DFT (r2SCAN) predicts that bromine at the oxygen position (BrO) in rhombohedral ordered PbZr0.5Ti0.5O3 in #160 (at the 9b lattice site, whose 1 titanium and 1 zirconium neighbours lie at a mean distance of 2.05 Å) has a distance from the Br atom to its nearest neighbour, Ti (charge +1) of 2.43 Å and a displacement of the Br atom from the lattice site (charge +1) of 0.39 Å.